{"compound": "4H-SiC", "system": "point defect In_Si, most favourable atomic arrangement for each defect charge", "method": "DD-r2SCAN", "remark": "not checked against measurements", "V_rel (q = 0) [Å3]": 10.3, "formation energy sensitivity to equibiaxial tensile strain in the (001) plane for the defect with charge 0, ∂E_form/∂ε [meV/%]": -246, "strain sensitivity of the defect formation energy under [100] uniaxial tensile stress, signed minimum over orientations (q = 0) [meV/%]": -140, "rate of change of the formation energy with uniaxial-stress tensile strain along [100], q = 0, highest value over orientations [meV/%]": -77}
{"compound": "Ru(0001) with a quarter monolayer of atomic oxygen adsorbed at hcp hollows in a (2×2) arrangement", "system": "Si atom (bonded to 3 H, and to 3 Ru of the surface) of intact adsorbed SiH3, surface concentration Γ = 0.99 nm⁻²", "method": "r2SCAN ΔSCF on r2SCAN+rVV10 geometries", "remark": "its lab check passed, but had no case like this; at best metastable, as a reacted form is lower", "binding energy of the Si 2p3/2 photoemission line (zero at the Fermi level, calibrated using one measured line) [eV]": 99.40}
{"compound": "phosphorus substituted for silicon at the (011) twin boundary in C54-structured TiSi₂", "system": "most stable site, one solute atom per 1.13 nm², with a the shortest axis and c the longest", "method": "r²SCAN", "shortest P-Si distance from the solute [Å]": 2.46, "shortest P-Ti distance from the solute [Å]": 2.50, "Bader charge of solute P [e]": -1.19, "Voronoi volume of the P solute [Å3]": 14.2}
{"compound": "gaseous AlMe2Cl", "system": "name: chlorodimethylaluminium (DMAC)", "method": "ωB97M-V without VV10//ωB97X-D3(BJ)", "dipole moment [D]": 2.08}
{"compound": "HCl adsorbed on bare monoclinic ZrO2(001)", "system": "coverage 0.93 per nm², reacted: split into Cl (on Zr) and H (on O), 1 Cl-H bond opened", "method": "rev-vdW-DF2//r2SCAN+rVV10", "remark": "not checked against measurements; the surface is metastable, as it has a lower form", "adsorption energy of the reacted state relative to the gas-phase molecule (negative if exothermic) [eV]": -2.57}
{"compound": "Mg-doped InP (F-43m, 6.25% of In sites substituted, 1.2×10²¹ cm⁻³)", "system": "periodic doping, neutral charge state, lattice vectors held at pristine r2SCAN+rVV10 values, SOC off", "method": "HSE06 on r2SCAN geometries", "remark": "not checked against measurements", "valence band maximum relative to the Fermi level [eV]": 0.271, "E_CBM − E_F [eV]": 1.744}
{"compound": "one F atom replacing one O atom in amorphous In-Ga-Zn oxide (In:Ga:Zn atomic ratio 1:2:1)", "system": "O site, originally CN = 3 with r(O–Ga) = 1.88, 1.93, 1.98 Å, E_C − E_F = 0, w.r.t. ½F₂ and ½O₂", "method": "HISS", "remark": "a learned potential made the glass; not checked against measurements; one site in one model; includes a lasting rearrangement of the glass", "defect formation energy, q = -1 [eV]": 1.14}
{"compound": "bare, distorted (100) surface of cubic TaN", "system": "C atom (bonded to O and 2 C) of intact adsorbed hexafluoroacetylacetone (enol), surface concentration Γ = 0.65 nm⁻²", "method": "RPBE ΔSCF on r2SCAN+rVV10 geometries", "remark": "not checked against measurements; the thin slab distorts; the surface is metastable, as it has a lower form; the slab is probably too thin, so it may be 0.4 eV off", "core-level C 1s binding-energy shift (relative to C bonded to O and 2 C in gaseous Hhfac, 1.23, 1.43 and 1.54 Å from its heavy neighbours, after adding the adsorbate-free surface's work function) [eV]": -4.56}
{"compound": "InGaZnO₄ with an amorphous structure", "system": "In atom (bonded to 6 O; 3.20 Å from the defect) at an O vacancy holding one H (charge -1; as H on metal; the missing O was bonded to 1 In and 3 Zn; nearest metals In at 1.4 Å, Zn at 2.2 Å, Zn at 2.4 Å, Zn at 3.0 Å and In at 3.2 Å)", "method": "r²SCAN", "remark": "such values missed their lab check, which had only other elements; a learned potential made the glass; metals trap two of the electrons, and in HSE06 such forms are almost never as stable as charge +1; includes a lasting rearrangement of the glass", "indium-115 quadrupolar coupling C_Q [MHz]": -117, "asymmetry parameter of the nuclear quadrupole interaction": 0.64}
{"compound": "NiSi2", "space_group": "Fm-3m", "system": "free-standing 1.02 nm diameter [110] nanowire, 24 atoms per repeat, as Ni8Si16", "method": "r²SCAN", "remark": "this method missed its lab check on elements' work functions", "Φ [eV]": 4.82}
{"compound": "α-quartz SiO2", "space_group": "P3221", "system": "Ag on Si's site, charge 0, spin 1/2, about C2 symmetry, nucleus: Si with 4 O at 1.60 to 1.62 Å, 3.6 Å from the atom with the most spin, mean of 2 alike", "method": "r2SCAN on HSE06 geometries", "remark": "HSE06, which gave the structure, may spread the hole too far; the isotropic part lacks core polarization", "isotropic hyperfine interaction with the ²⁹Si nucleus [MHz]": -6.91, "anisotropic ²⁹Si hyperfine constant b (A∥ = a + 2b) [MHz]": -0.56}
{"compound": "the Si adatom on Si-terminated ThSi2-type LaSi2(101)", "system": "ideal cut", "method": "r²SCAN", "remark": "this method missed its lab check on pure metals' adatoms; its lowest form is Si vacancy plus 2 × Si adatom; a lower path may exist; another, rearranged cut of this plane is lower; this ideal face wouldn't be stable in equilibrium", "migration energy barrier in the [010] direction [eV]": 0.61, "barrier height for diffusion in the [010] direction (lowest metastable state on the path taken as zero) [eV]": 0.43, "migration barrier across [010] [eV]": 1.66, "E_m across [010] (from the lowest metastable state on the path) [eV]": 1.49}
{"compound": "monoclinic HfO₂", "space_group": "P2₁/c, no. 14", "system": "point defect Nᵢ, spin-polarized, total moment 0 μB at charge state +1 and 1 μB at charge state 0, not the lowest-energy structure but a metastable one at charge state 0", "method": "r²SCAN", "remark": "one vibration describes it poorly; from an extrapolated curve; such barriers missed their lab check, and real ones can be far lower", "classical activation energy for electron capture at charge +1, from the CC diagram [eV]": 0.06}
{"compound": "aqueous [Ga(C3H10N2)(H2O)4]³⁺", "system": "octahedral, singlet, ligand bound by 2 amine N; ligand, in any protonation state: 1,3-diaminopropane", "method": "ωB97M-V/SMD//B3LYP-D4 with no outer waters", "Wiberg bond index (WBI) for Ga–N(amine)": 0.48, "Ga–OH2 Wiberg bond index": 0.38}
{"compound": "decomposition of surface-bound N₂H₄ to surface-bound NH₂NH and H on Mo(110) with 1.7 coadsorbed (CH₃)₃CN per nm²", "system": "lateral cell area: 1.75 nm²", "method": "optB88-vdW//rev-vdW-DF2", "remark": "not checked against measurements", "reaction energy at infinite separation of the adsorbed species [eV]": -1.34}
{"compound": "cubic BAs", "system": "Cu replacing B", "method": "r²SCAN", "remark": "this charge state isn't settled", "Bader charge of the Cu atom in charge state +1 [e]": 0.12}
{"compound": "Ir", "space_group": "Fm-3m", "system": "free-standing 1.11 nm thick (111) film, 5 atomic layers, with 7.8 O atoms/nm² adsorbed in an ordered layer on the top face, 300 K, current along [1-21]", "method": "r²SCAN", "remark": "not checked against measurements", "ballistic conductance per unit width [G₀/nm]": 22.0, "area-specific ballistic conductance G_bal/A [×10¹⁵ S/m²]": 1.53, "ballistic conductance per unit area relative to bulk": 0.770, "(σ/τ)/(σ/τ)_bulk at equal constant τ": 0.547}
{"compound": "β-Si₃N₄", "system": "nearest-neighbor V_N–Ti_Si pair, charge state -1, at the N site with 3 Si neighbors at 1.73 Å", "method": "r²SCAN", "remark": "such values missed their lab check", "initial-state ΔBE(N 1s) vs. defect-free crystal (single atom at r = 3.4 Å from defect center) [eV]": -0.54}
{"compound": "amorphous indium-zinc oxide (1:5 In:Zn)", "system": "O atom (bonded to 4 Zn; 2.65 Å from the defect) at interstitial H (charge +1; as a hydroxyl; nearest metals Zn at 2.5 Å, Zn at 2.5 Å, Zn at 2.6 Å, Zn at 2.7 Å and Zn at 2.8 Å)", "method": "LAK on r2SCAN geometries", "remark": "such values missed their lab check; a learned potential made the glass; includes a lasting rearrangement of the glass", "oxygen-17 quadrupolar coupling C_Q [MHz]": -1.68}
{"compound": "silicon vacancy close to the Si(001)/Si₃N₄ interface", "system": "1.1 Å into the Si from interface 2, at a site bonded to 2 N + 2 Si", "method": "HISS", "remark": "one site in one model; includes a wider rearrangement of the stack; the same calculation in HSE06 missed its lab check", "trap energy E_T − E_V for the +2/-1 transition, referenced to the Si valence band [eV]": 0.84, "trap energy E_T − E_V for the -1/-2 transition, referenced to the Si valence band [eV]": 1.21}
{"compound": "mono-H-terminated Si(100)-(2×1) (one H bonded to each dimer atom)", "system": "etch step (*Si)2(*SiH)Si(OH) + HF(g) → (*Si)2SiF(OH) + *SiH2 (HF breaking the Si-Si dimer bond), A = 1.18 nm² per surface cell", "method": "rev-vdW-DF2//r2SCAN+rVV10", "remark": "not checked against measurements", "adsorption energy before reaction (negative if bound) [eV]": -0.50, "reaction energy with the separated reactants as the zero of energy [eV]": -1.43}
{"compound": "amorphous gallium-zinc oxide (5:1 Ga:Zn)", "system": "O atom (bonded to 3 Ga; 2.67 Å from the defect) at an O vacancy (charge +2; the missing O was bonded to 1 Ga and 2 Zn; nearest metals Ga at 2.3 Å, Zn at 2.9 Å, Ga at 2.9 Å, Zn at 2.9 Å and Ga at 3.3 Å)", "method": "r²SCAN", "remark": "not checked against measurements; a learned potential made the glass; without the cell's charged background, about 0.2 eV higher per unit of positive charge; with the core hole its sign may differ", "O 1s binding energy shift without final-state effects, relative to the O average in the defect-free film [eV]": 0.51, "O 1s binding energy shift in the initial-state approximation, relative to the same atom without the defect [eV]": 0.26}
{"compound": "antiparallel bilayer of HfSe2 on ZrSe2 in AbC CbA stacking", "system": "site order bottom to top, uppercase = anion, coherently strained layers", "method": "rev-vdW-DF2", "remark": "not checked against measurements", "electrostatic potential of the top vacuum region relative to the bottom one [mV]": 52.2}
{"compound": "subsurface interstitial C under the Ta(110) surface", "system": "1.6 C atoms/nm², most stable site up to 2.15 Å deep", "method": "rev-vdW-DF2", "C local vibrational mode (LVM) frequency, lowest of three, host frozen [cm^-1]": 567, "frequency ν of the second stiffest of the three localized C modes with the host held fixed [cm^-1]": 591, "C vib. freq. (fixed host, max. of 3 modes) [cm^-1]": 784}
{"compound": "gaseous Ru(OMe)⁺", "system": "quintet, cation of: methoxoruthenium", "method": "ωB97M-V//ωB97X-D3(BJ)", "electronic energy of the triplet state with respect to the quintet state [eV]": 0.16}
{"compound": "gaseous Al2Cl6⁺", "system": "doublet, cation of: aluminium trichloride dimer", "method": "ωB97X-D3(BJ)", "lowest Hirshfeld atomic spin density among the Cl atoms": 0.00, "highest chlorine atomic spin population (Hirshfeld)": 0.49}
{"compound": "[SrCl(OH)(H₂O)₅]⁰(aq)", "system": "distorted pentagonal bipyramidal, singlet", "method": "ωB97M-V/SMD//B3LYP-D4 with no outer waters", "Wiberg index for the strontium–chlorine bond": 0.13, "smallest Sr–O(water) Wiberg bond index (WBI)": 0.04, "maximum Sr–OH₂ Wiberg bond index": 0.05, "Sr–OH Wiberg bond index": 0.04}
{"compound": "amorphous oxide with a metal composition of In:Ga:Zn = 10:1:1", "system": "O atom (bonded to 3 In and 1 Ga; 3.49 Å from the defect) at an O vacancy holding one H (charge -1; as H on metal; the missing O was bonded to 4 In; nearest metals In at 2.2 Å, In at 2.4 Å, In at 2.5 Å, In at 2.6 Å and In at 2.6 Å)", "method": "LAK on r2SCAN geometries", "remark": "such values missed their lab check; a learned potential made the glass; it may ionize in a larger cell; metals trap two of the electrons, and in HSE06 such forms are almost never as stable as charge +1; the sign means little, as η is near 1", "oxygen-17 quadrupolar coupling C_Q [MHz]": 2.12}
{"compound": "the aqueous cleavage of the Ge-N bond of Ge(OH)3-NHGe(OH)3 (a cluster model of the oxidised surface of a nitride of Ge) by F⁻", "system": "3 further explicit waters, etchant at 1 mol/L, associative path", "method": "ωB97M-V/SMD//B3LYP-D4", "remark": "this method missed its lab check", "Gibbs energy of activation at 25 °C taken as the largest increase from the reactants or any preceding minimum [kJ/mol]": 51.0, "common logarithm of the transition-state theory (TST) rate per bond per second in 1 molar etchant at 25 °C": 3.9, "per-bond log_10(k_TST/L mol⁻¹ s⁻¹) at 25 °C in the dilute limit": 3.9}
{"compound": "Si0.5Ge0.5(100)-(2×1), with one H on each dimer atom", "system": "Br atom (bonded to Si of the surface) of reacted Br2 (split into Br (on Ge) and Br (on Si)), coverage 0.82 per nm²", "method": "PBEsol ΔSCF on r2SCAN+rVV10 geometries", "remark": "not checked against measurements; one random arrangement of the alloy; other products may be lower", "Br 3d5/2 binding energy shift relative to Br bonded to Br in gas-phase Br₂ [eV]": -3.45}
{"compound": "HMe-amd adsorbed on Al-terminated RuAl(100)", "system": "HMe-amd: N,N'-dimethylacetamidine", "method": "rev-vdW-DF2", "minimum adsorbate–surface N–Al distance [Å]": 2.02, "minimum adsorbate–surface C–Al distance [Å]": 2.16, "length of the longest C-N bond within the adsorbed species [Å]": 1.53, "C-C bond length of the adsorbed species [Å]": 1.52}
{"compound": "gas-phase reaction InH2(iPr) → InH3 + propene", "method": "ωB97M(2)//PBE0-D3(BJ)", "remark": "not checked against measurements", "heat of reaction at 298 K (ΔH, negative if exothermic) [kJ/mol]": 81.9}